Simulation summary

formula & space group & method & remark & CdS–ZnS mixing energy (F$\bar{4}$3m endmembers as reference) [meV/atom] \\
\hline
Zn$_{3}$CdS$_{4}$ & P$\bar{4}$3m & r2SCAN & doubtful: it includes the strain energy of another functional's geometry & 17.36 \\